Calculated properties

monoclinic ZrO2 (space group P21/c, No. 14), F_O-Nb_Zr pair, charge 0, spin 1, on the O site with 3 Zr at a mean 2.09 Å, about C1 symmetry, nucleus: O with 3 Zr at 2.13 to 2.25 Å and 1 Nb at 2.20 Å, 2.2 Å from the atom with the most spin
functional: DD-PBE0 on HSE06 geometries
isotropic hyperfine interaction with the oxygen-17 nucleus: 0.35 MHz
¹⁷O anisotropic HFCC A_aniso (A∥ = A_iso + 2A_aniso): -2.37 MHz
oxygen-17 quadrupole coupling constant (QCC): -0.81 MHz
site spin magnetisation (Voronoi-cell integration): 0.062 electrons